Simulation summary

At the DFT (PBEsol) level, InAlGa4As6 (space group P3m1) shows an energy of mixing from InGa5As6 and InAl5As6 in the P3m1 structure of 0.593 meV/atom.